With r2SCAN, we obtain for ReIrSi2 (P2_1, No. 4) a total magnetic moment per atom of 0.00 μB per atom.
With r2SCAN, we obtain for Mg2VN3 (Cmc21) a calculated Kane energy EP of the lowest direct interband transition of 0.30 eV.
With HSE06, we obtain for Tl4ZnB4O9 (C2, No. 5) a calculated Eg (direct) of 2.46 eV.
With r2SCAN, we obtain for Zr2TlC MAX phase a r2SCAN plasma frequency of 3.88 eV, a 300 K resistivity of 8-nm-wide square nanowires calculated with the r²SCAN functional of 22.3 μΩ·cm, a phonon-limited resistivity at 77 K from the Ziman formula (r2SCAN) of 2.15 μΩ·cm, a phonon-limited temperature coefficient of resistivity α (r2SCAN, 300 K) of 0.39 % per K, an electron transport lifetime τtr at 300 K (Drude model, r2SCAN) of 21.5 fs and a maximum-to-minimum directional resistivity ratio from the r²SCAN functional of 6.27.
Calculations on As4Te3S3 (P2_1, No. 4) with r2SCAN yield a static dielectric constant ε0 of 11.3.
With r2SCAN, we obtain for Na2AuP (Cmcm, No. 63) a volume of 21.6 Å3/atom.
With PBE, we obtain for LiGa2SbO6 (R3, No. 146) a total magnetic moment per atom of 0.00 μB per atom.
Calculations on RbSnIBr2 (P4/mbm, No. 127) with r²SCAN+rVV10 yield a DOS effective mass of electrons mde of 0.40 m_0, a m*e along the lightest axis of 0.04 m_0, an electron effective mass in the heaviest direction of 1.32 m_0, a vertical energy gap from the conduction band edge to the next band up of 0.60 eV, a hole density-of-states effective mass of 0.12 m_0 and a hole effective mass in the lightest direction of 0.05 m_0.
With r²SCAN+rVV10 with independent particles and HSE06's gap, we obtain for AsSeI (P3m1, No. 156) an independent-particle electronic dielectric constant of 14.06, a variation of the optical absorption onset with polarisation of 0.00 eV and an absorption coefficient at 589 nm of 25.11 per μm.
With r²SCAN+rVV10, from the Fermi surface, we obtain for Nd4As5Te3 (Pm, No. 6) a mean free-carrier plasma frequency ωpl of 1.89 eV.
With r²SCAN+U, we obtain for MnF2 (Fm-3m, No. 225) a total magnetic moment per atom of 0.00 μB per atom.
Calculations on LaBe2Al (R-3m, No. 166) with r2SCAN yield a density of 4.14 g cm⁻³, an atomisation energy per atom of 3.89 eV per atom and a Fermi-level density of states of 0.501 per eV per atom.
With r2SCAN, we obtain for Li2ZnAl2 (R-3m) a hyperbolic bandwidth of 0.00 eV, a CIELAB chroma of 3, a perceptual lightness L* of 88, a CIELAB red–green component of 0.00, a CIE 1976 colour parameter b* of 3 and a minimum plasma energy over polarizations of 5.37 eV.
With r²SCAN with spin-orbit coupling, we obtain for antiperovskite Mg3AsN a ΔSO (r2SCAN+SOC) of 0.202 eV, a r²SCAN spin-splitting energy ΔE at the VBM of 0.000 meV, a Rashba spin-orbit coupling strength at the top of the valence band in r2SCAN of 0.00 eV Å, a CBM spin splitting (r2SCAN) of 0.000 meV and a Rashba coupling strength αR at the bottom of the conduction band in r2SCAN of 0.00 eV Å.
Calculations on RbF3 (I4/mcm, No. 140) with r²SCAN+rVV10 yield a density of 3.44 g cm⁻³ and an atomisation energy per atom of 2.47 eV per atom.
Calculations on SrPt3P (I4mm) with PBEsol yield a density of 13.10 g cm⁻³ and a Fermi-level density of states of 0.74 per eV per atom.